With r2SCAN meta-GGA, we obtain for Zn6SSe5 (Cm, No. 8) an electron effective mass of 0.14 m0. Calculations on cesium silver oxide (CsAgO) (Cmcm, No. 63) with DFT (PBE) yield an electron effective mass of 1.07 m0. Calculations on indium gallium aluminum phosphide (InGaAl2P4) (P-4m2, No. 115) (1:1 superlattice) with revPBE yield an electron effective mass of 0.20 m0. Calculations on K4Cl2IBr (P2/m, No. 10) (3:3 superlattice) with DFT-LDA yield an electron effective mass of 0.37 m0. Calculations on magnesium cadmium zinc oxide (MgCdZn2O4) (P3m1, No. 156) (1:1 superlattice) with DFT (PBE) yield an electron effective mass of 0.16 m0. With mBJ, we obtain for hafnium zirconium tin oxide (HfZrSn2O8) (P2_1, No. 4) (2:2 superlattice) an electron effective mass of 0.51 m0. Calculations on RbNaLi2Se4 (P-6m2) (1 + 1 superlattice) with DFT (PBEsol) yield an electron effective mass of 0.54 m0. Calculations on CdHgZn2S4 (P3m1) (1 + 1 superlattice) with revTPSS yield an electron effective mass of 0.13 m0. Calculations on sodium silver indium selenide (NaAgIn2Se4) (Pc, No. 7) (2:2 superlattice) with r2SCAN meta-GGA yield an electron effective mass of 0.13 m0. With PBE+D3(BJ), we obtain for WMoSe2S2 (P-6m2, No. 187) (4:4 superlattice) an electron effective mass of 0.60 m0. Calculations on In3AlAs2P2 (Amm2, No. 38) (1:1 superlattice) with DFT (PBE) yield an electron effective mass of 0.04 m0. With r2SCAN+D3(BJ), we obtain for In3GaTe2SeS (P3m1, No. 156) (1:1 superlattice) an electron effective mass of 0.13 m0. Calculations on cubic perovskite cesium cadmium tribromide with PBEsol+D3 yield an electron effective mass of 0.15 m0. With DFT (PBE), we obtain for Ba4TeSe3 (Pm-3m, No. 221) an electron effective mass of 0.40 m0. Calculations on Sn4SSe3 (Pm) with DFT-LDA yield an electron effective mass of 0.15 m0. With DFT-LDA, we obtain for In2Al2AsP2Sb (Pm) an electron effective mass of 0.08 m0. With r2SCAN meta-GGA, we obtain for lanthanum scandium aluminum oxide (LaScAl2O6) (P4/mmm, No. 123) (2:2 superlattice) an electron effective mass of 0.95 m0. Calculations on Mg4S2TeSe (R3m, No. 160) (2:2 superlattice) with PBEsol+D3 yield an electron effective mass of 0.22 m0. With DFT-LDA, we obtain for ZrCl4 (zirconium chloride) (P2/c, No. 13) an electron effective mass of 2.25 m0. With DFT (PBE), we obtain for scandium aluminum gallium nitride (Sc2AlGaN4) (P2/m, No. 10) (2:2 superlattice) an electron effective mass of 0.38 m0. With DFT (PBEsol), we obtain for Cd2Hg2Zn2Se3S3 (Pc, No. 7) (2:2 superlattice) (remark: doubtful: the gap is so narrow that the bands may be inverted) an electron effective mass of 0.04 m0. With DFT (PBE), we obtain for Ba2Cd2BiAsF2 (P21/m) (2 + 2 superlattice) an electron effective mass of 0.22 m0. With WC, we obtain for Mg3AsP (P3m1, No. 156) (1:1 superlattice) an electron effective mass of 0.33 m0. Calculations on gallium aluminum phosphide (GaAlP2) (P-4m2, No. 115) with DFT (PBE) (remark: doubtful) yield an electron effective mass of 0.43 m0.